At the isotropic Eliashberg theory in PBEsol level, MS2-LiB shows a superconducting temperature by isotropic Eliashberg theory of 2.2 K.